{"compound": "MgSO4·11H2O", "space_group": "P-1", "method": "r²SCAN+rVV10", "EFG tensor eigenvalue V_zz for S [×10²¹ V/m²]": -0.75, "S quadrupolar asymmetry parameter η_Q": 0.89, "S quadrupolar coupling constant C_Q (absolute value) [MHz]": 1.27, "highest-frequency S NQR line [MHz]": 0.711}
{"compound": "Cs4CuSb2Cl12", "space_group": "C2/m", "method": "r²SCAN+U+rVV10", "EFG tensor eigenvalue V_zz for Cu [×10²¹ V/m²]": -9.45, "Cu quadrupolar asymmetry parameter η_Q": 0.01, "Cu quadrupolar coupling constant C_Q (absolute value) [MHz]": 50.3, "highest-frequency Cu NQR line [MHz]": 25.1, "EFG tensor eigenvalue V_zz for Sb [×10²¹ V/m²]": -7.44, "Sb quadrupolar asymmetry parameter η_Q": 0.40}
{"compound": "Mg2Pd4SnBi", "space_group": "R-3m", "method": "DFT-r2SCAN", "EFG tensor eigenvalue V_zz for Mg [×10²¹ V/m²]": 0.28, "Mg quadrupolar asymmetry parameter η_Q": 0.00, "Mg quadrupolar coupling constant C_Q (absolute value) [MHz]": 1.35, "highest-frequency Mg NQR line [MHz]": 0.404, "EFG tensor eigenvalue V_zz for Sn [×10²¹ V/m²]": -2.69, "Sn quadrupolar asymmetry parameter η_Q": 0.00}
{"compound": "Ca2CuP", "space_group": "P21/m", "method": "DFT-r2SCAN", "EFG tensor eigenvalue V_zz for Cu [×10²¹ V/m²]": 11.0, "Cu quadrupolar asymmetry parameter η_Q": 0.31, "Cu quadrupolar coupling constant C_Q (absolute value) [MHz]": 58.4, "highest-frequency Cu NQR line [MHz]": 29.7, "EFG tensor eigenvalue V_zz for P [×10²¹ V/m²]": -0.84, "P quadrupolar asymmetry parameter η_Q": 0.41}
{"compound": "Zr2PtGe", "space_group": "P21/m", "method": "DFT-r2SCAN", "EFG tensor eigenvalue V_zz for Ge [×10²¹ V/m²]": -2.57, "Ge quadrupolar asymmetry parameter η_Q": 0.30, "Ge quadrupolar coupling constant C_Q (absolute value) [MHz]": 12.2, "highest-frequency Ge NQR line [MHz]": 2.02}
{"compound": "SrC8", "space_group": "P6/mmm", "method": "DFT-r2SCAN", "EFG tensor eigenvalue V_zz for Sr [×10²¹ V/m²]": -11.8, "Sr quadrupolar asymmetry parameter η_Q": 0.00, "Sr quadrupolar coupling constant C_Q (absolute value) [MHz]": 86.7, "highest-frequency Sr NQR line [MHz]": 14.4}
{"compound": "YPd7", "space_group": "Fm-3m", "method": "DFT-r2SCAN", "EFG tensor eigenvalue V_zz for Y [×10²¹ V/m²]": 0.00}
{"compound": "YbFePoO6", "space_group": "P-31c", "method": "r²SCAN+U", "EFG tensor eigenvalue V_zz for Fe [×10²¹ V/m²]": 1.88, "Fe quadrupolar asymmetry parameter η_Q": 0.02, "EFG tensor eigenvalue V_zz for Po [×10²¹ V/m²]": 7.16, "Po quadrupolar asymmetry parameter η_Q": 0.03, "EFG tensor eigenvalue V_zz for O [×10²¹ V/m²]": 10.7, "O quadrupolar asymmetry parameter η_Q": 0.64}